{"formula": "Na₃MoO₃F₃", "sg": "R3, no. 146", "xc": "DFT-r2SCAN", "remark": "without LO-TO splitting", "top optical phonon [cm⁻¹]": 920}
{"formula": "InGaSb₂", "sg": "P2/m, no. 10", "xc": "PET-MAD-S 1.6 (machine-learned potential)", "remark": "doubtful", "bulk modulus [GPa]": 49}
{"formula": "Mg₈Cu₂AlZn", "sg": "P422, no. 89", "xc": "PET-OMat-S (machine-learned potential)", "shear modulus (Hill average) [GPa]": 16.73, "Young's modulus (Hill average) [GPa]": 45.11, "highest zone-centre vibration of the computed cell [cm⁻¹]": 293.9, "energy of mixing from Mg4CuZn and Mg4CuAl in the I422 structure [meV/atom]": 0.200, "Poisson's ratio (Hill average)": 0.348}
{"formula": "Ca₂MgNP", "sg": "P4/mmm, no. 123", "xc": "DFT (LDA)", "energy of formation [eV per atom]": -1.12}
{"formula": "Nb₃MoO₆", "sg": "R3, no. 146", "xc": "DFT-r2SCAN", "remark": "without LO-TO splitting", "top optical phonon [cm⁻¹]": 583}
{"formula": "MgB2GeO6", "sg": "R-3", "case": "+4.5% biaxial strain in the (11-20) plane", "xc": "DFT-r2SCAN", "energy relative to the unstrained cell [meV/atom]": 34.21, "mean in-plane stress, positive in tension [GPa]": 12.66}
{"formula": "SrAlInSnO₆", "sg": "R3, no. 146", "xc": "DFT-r2SCAN", "calculated smallest direct gap [eV]": 3.584}
{"formula": "CdAlSiN₃", "sg": "P2₁, no. 4", "xc": "DFT-HSE06", "calculated smallest direct gap [eV]": 4.165}
{"formula": "Na₂MgC₂O₆", "sg": "R3̄m, no. 166", "xc": "DFT-HSE06", "calculated smallest direct gap [eV]": 5.517}
{"formula": "TaNb₇Pt₄", "sg": "I4mm, no. 107", "xc": "PET-OMat-S (machine-learned potential)", "bulk modulus [GPa]": 194}
{"formula": "Ba₂OsH₆", "sg": "Fm3̄m, no. 225", "xc": "DFT (LDA)", "mean electronic relative permittivity": 4.747, "long-wavelength refractive index (mean over directions)": 2.179, "birefringence (extraordinary less ordinary index)": 0.000}
{"formula": "ScZnRhO₄", "sg": "Imma, no. 74", "xc": "GW (G0W0@HSE06)", "calculated band gap [eV]": 2.97}
{"formula": "Zn₂InAl₂", "sg": "I4/mmm, no. 139", "xc": "DFT-PBEsol", "volume [Å³ per atom]": 18.1}
{"formula": "AgI", "sg": "P3̄m1, no. 164", "xc": "HSE06+D3", "lowest optical phonon at the zone centre (negative if imaginary) [cm⁻¹]": 16.70}
{"formula": "La2RhAu", "sg": "Amm2", "xc": "DFT-PBEsol", "volume [Å³ per atom]": 24.6}
{"formula": "In₂AlN₃", "sg": "P3̄m1, no. 164", "case": "(0001)-plane biaxial strain: -2.4%", "xc": "DFT-r2SCAN", "calculated smallest direct gap [eV]": 1.776}